r²SCAN gives Ti on Si's site next to interstitial C in 4H-SiC in P63mc (4H polytype, charge -1, Cs symmetry, atom: the defect's C, with 1 C, 1 Si and 1 Ti as neighbours) an on-site IFC along the stiffest principal axis (rest of the lattice fixed) of 68.0 eV/Å², an on-site force constant along the intermediate principal axis (all other atoms fixed) of 21.0 eV/Å² and a self-force constant along the softest principal axis with the rest of the lattice frozen of 4.76 eV/Å².